When the 155Gd Mössbauer spectrum of Gd3Bi5O12 in I-43m is calculated with r2SCAN, the Gd Mössbauer isomer shift with respect to a source in SmPd₃ is 0.53 mm/s, the signed quadrupole coupling constant (QCC) of Gd is -8.00 mm/s, the Vzz(Gd) is -18.2 ×10²¹ V/m² and the Gd quadrupolar asymmetry parameter ηQ is 0.00.
We ran r²SCAN+rVV10 on Ba₂Sb₂O₂Se₃ in C2/m and found that its average Bader volume of Ba is 25.5 Å³, its average Bader volume of Sb is 23.5 Å³, its average Bader volume of O is 15.1 Å³ and its average Bader volume of Se is 34.3 Å³.
We ran r²SCAN + spin-orbit coupling on C₁₆H₂₀Mo₆N₆O₂₂Zn in P1̄ and found that its spin splitting ΔEVB is 0.00 meV, its spin-splitting parameter α of the valence band is 0.00 eV Å, its conduction-band spin splitting is 0.00 meV and its spin-splitting coefficient αCB is 0.00 eV Å.
When Pt₆Cu₅Si in Immm is calculated with r2SCAN, the average Bader volume of Pt is 17.1 Å³, the average Bader volume of Cu is 10.1 Å³ and the average Bader volume of Si is 8.1 Å³.
We ran r2SCAN on TaNb5W6 in Immm and found that its enthalpy of formation is -0.04 eV atom⁻¹.
When Rb3NaMg2Br8 in P-3m1 is calculated with r²SCAN+rVV10, the ΔE(VB1–VB2) is 0.01 eV.
When Nb₂IrSi₂ in C2/m is calculated with r2SCAN, the absorption cross section per unit volume of a small sphere in water from 400 to 700 nm is 11 μm²/μm³ and the absorption cross section per unit volume of a small sphere in water from 700 to 1350 nm is 4.0 μm²/μm³.
We ran r2SCAN on Y5MgAg4 in P4/mmm and found that its volume is 24.6 Å³ per atom.
When ZnIrF6 in P-31c is calculated with r2SCAN, the shear modulus is 15.0 GPa, the Young modulus is 40.9 GPa, the transverse contraction ratio is 0.36, the D_calc is 6.29 g cm⁻³, the bulk modulus −V(∂P/∂V) is 47.1 GPa and the universal elastic anisotropy index is 2.3.
When BiRh₃O₆ in Cmmm is calculated with r2SCAN, the 450 nm reflectance is 37 %, the 550 nm reflectance is 36 %, the 633 nm reflectance is 28 % and the 650 nm reflectance is 27 %.
When MnPt₆In in Fm3̄m is calculated with r2SCAN, the Vzz(Mn) is -0.30 ×10²¹ V/m², the Mn quadrupolar asymmetry parameter ηQ is 0.00, the Mn quadrupolar coupling magnitude is 2.36 MHz, the highest Mn NQR frequency is 0.708 MHz and the Vzz(In) is 0.00 ×10²¹ V/m².
We ran r2SCAN on Cs₂EuF₆ in P3̄m1 and found that its VB effective density of states at room temperature is 1.1e+21 cm^-3, its ΔE to next VB (same spin) is 0.31 eV and its energy spacing ΔE between the α- and β-spin valence-band tops is 0.61 eV.